Crystal; System; Functional; Remark; Pt 4f7/2 core-level binding energy relative to EF (calibrated against one experimental peak) [eV]; ΔBE(Pt 4f7/2) vs. the substrate peak [eV]
bare Pt(111) surface; "surface Pt atom (bonded to 9 Pt, and to Co of the adsorbate; level with the adsorbate-free surface's top heavy atom) beside the adsorbed product of the step CoCp(CO)2 → Co(C5H5)(CO)* + CO*, surface coverage 0.94 nm⁻²"; RPBE ΔSCF on r²SCAN+rVV10 geometries; "its lab check passed, but had no case like this; not fully relaxed in its magnetic state; the product may have lower forms"; 71.07; 0.01